La₄AlGa₃O₁₂ (space group P-1, #2) / HSE06 / Debye temperature from elastic wave velocities: 539.1 K
Ti₂Cu₃ (space group I4/mmm, #139), +2.25% [001]/[100] shear strain / PBEsol / magnetic moment per atom: 0.15 μB/atom
ordered HfS₀.₅Se₁.₅ (space group Pm, #6) / rev-vdW-DF2 / volume per atom: 24.2 A^3/atom
ordered NbSn₁.₅Ge₀.₅ (space group Fdd2, #43), +2.4% uniaxial deformation along [001] / r2SCAN / first-shell Ge bond distance (max.): 2.874 Å / mean transverse strain ε_trans: -0.858 %